Simulation summary

NbW2 in P-3m1 / r2SCAN (remark: without LO-TO splitting) / highest optical phonon frequency at Γ: 240 cm^-1
rock-salt CTa in Fm-3m, #225, (001) biaxial strain, ε = +1% / PBE (remark: without LO-TO splitting) / highest optical phonon frequency at Γ: 547 cm^-1